First-principles data

| Formula | Case | Functional | Remark | Result |
|---|---|---|---|---|
| clean Ru(0001) | reaction HfCl4 → HfCl3* + Cl* at a full inhibitor layer of ethanol (bound by EtOH → C2H5O* + ½ H2; 5.7 per nm²), less one molecule per cell,, A = 1.57 nm² per cell | optB88-vdW//r2SCAN+rVV10 | not checked against measurements; the inhibitors move aside, over an unknown barrier | reaction energy to the adsorbed products, relative to the separated reactants -2.75 eV |
| elementary step WOCl₂* + * → WCl₂* + O* on tetragonal WSi₂(112) with Si termination | - | optB88-vdW//rev-vdW-DF2 | this method puts whole depositions too far uphill; the surface itself rearranges | ΔE_rxn (species adsorbed separately) -0.60 eV |
| dissociation of adsorbed Al(CH₃)Cl₂ into adsorbed AlCl₂ and CH₃ on the Al-terminated RuAl(100) surface | - | r2SCAN+rVV10//rev-vdW-DF2 | this method puts whole depositions too far uphill | ΔE_rxn (species adsorbed separately) 0.89 eV |
| clean Mo(110) | reaction GaMe3 → GaMe2* + Me* (GaMe3 = trimethylgallium) at a full inhibitor layer of butanethiol (bound by BuSH → C4H9S* + ½ H2; 5.9 per nm²), less one molecule per cell,, A = 1.54 nm² per cell | optB88-vdW//r2SCAN+rVV10 | not checked against measurements | reaction energy to the adsorbed products, relative to the separated reactants -0.67 eV |
| HN(CH₃)₂(ads) → N(CH₃)₂(ads) + H(ads) on C54-TiSi₂(131) (Si/Ti termination, a < b < c) | - | r2SCAN+rVV10//rev-vdW-DF2 | not checked against measurements | ΔE_rxn (species adsorbed separately) 0.36 eV |
| elementary step CH₂C(CH)CH₂* + * → CH₂C(C)CH₂* + H* on tetragonal MoSi₂(112) with Si termination | - | optB88-vdW//rev-vdW-DF2 | not checked against measurements | ΔE_rxn (species adsorbed separately) -0.13 eV |
| La₂O₃ (0001) (hexagonal, hydroxylated, 10.0 OH/nm²) | reaction O-Hf(C5H5)(NMe2)2* + H2O → O-Hf(C5H5)(NMe2)(OH)* + HNMe2 (co-reactant's ligand exchange; following O-H* + HfCp(NMe2)3 → O-Hf(C5H5)(NMe2)2* + HNMe2; the grafted Hf is bonded to one O and one OH of the surface), A = 1.20 nm² per surface cell | r2SCAN+rVV10 | not checked against measurements; other bonds change too | overall reaction energy, from separated reactants to separated products -1.34 eV |
| Si₃₂C₁₆O₄₈H₃₂ supercell representing OSG (SiCOH) with one CH₂ bridge per three oxygen bridges | reaction Si-C + H2 → Si-H + H-C of one molecule with one Si-C bond, attack at the Si of one SiO1C3 unit, 1.88 Å bond picked for low saddle-point energy, leaving C attached to 2 H and 2 Si at 107°, 108° and 117° to this bond | r2SCAN on r2SCAN+rVV10 geometries | the same calculation in r2SCAN+rVV10 missed its lab check on reaction energies; the glass is a bond-switching model | overall reaction energy from the free gas molecule and guest-free glass to the product (negative if downhill) 0.36 eV |
| reaction TiHCpCl2* + H* → TiCpCl2* + H2* on Al-terminated γ-TiAl(110) | - | optB88-vdW//rev-vdW-DF2 | this method puts whole depositions too far uphill | ΔE_rxn (species adsorbed separately) 0.80 eV |
| the reaction CCC* → C2* + C* on Si-terminated NbSi2(10-12) | - | optB88-vdW//rev-vdW-DF2 | not checked against measurements; the surface itself rearranges | ΔE_rxn (species adsorbed separately) 0.86 eV |
| PO* dissociation to O* and P* on the Si-terminated CoSi₂(111) surface | - | optB88-vdW//rev-vdW-DF2 | not checked against measurements | ΔE_rxn (species adsorbed separately) 0.42 eV |
| disordered RuO2 layer on Ru(0001), with 3.8 OH per nm² (a model of ruthenium's native oxide) | reaction [C2H3O2]* + Ru(tmm)(CO)3 → [C2H3O2]Ru(tmm)(CO)2* + CO (Ru(tmm)(CO)3 = tricarbonyl(trimethylenemethane)ruthenium) at a full inhibitor layer of acetic acid (bound by AcOH + OH* → C2H3O2* + H2O; 3.8 per nm²), 1.57 nm² cell | r2SCAN+rVV10 | not checked against measurements; one patch of a glass that a learned potential made | reaction energy to the adsorbed products, relative to the separated reactants -0.53 eV; energy of the separated products relative to the separated reactants 0.83 eV |
| AlI₂(ads) → AlI(ads) + I(ads) on Al-terminated Al₃Ta(110) | - | rev-vdW-DF2 | this method puts whole depositions too far uphill; the surface itself rearranges | ΔE_rxn (species adsorbed separately) 0.38 eV |
| (111) face of TiN with a complete NH adlayer in the bulk-continuation nitrogen sites | reaction N-H* + Hf(NMe2)4 → N-Hf(NMe2)3* + HNMe2 (Hf(NMe2)4 = tetrakis(dimethylamido)hafnium), A = 0.93 nm² per cell | rev-vdW-DF2//r2SCAN+rVV10 | not checked against measurements; includes a surface proton's move | energy of the separated products relative to the separated reactants -0.67 eV |
| otherwise hydrogen-covered (111) surface of silicon | reaction CH3* + H* → CH4(g) (recombinative desorption) at two neighbouring top atoms (Si-CH3 and Si-H), in-plane supercell area of 1.15 nm² | rev-vdW-DF2//r2SCAN+rVV10 | not checked against measurements; a state with two lone dangling bonds may have a lower, spin-polarized form | reaction energy ΔE with the products at infinite separation 2.14 eV; reaction energy (to the adsorbed products, before desorption) 2.03 eV; energy cost of releasing the product molecule from the surface into the gas phase 0.11 eV |
| WF₆* + Si* -> WF₅* + SiF* on W (110) | - | r2SCAN+rVV10//rev-vdW-DF2 | this method puts whole depositions too far uphill; an adsorbed state has a lower form, perhaps behind a barrier | ΔE_rxn (species adsorbed separately) -2.44 eV |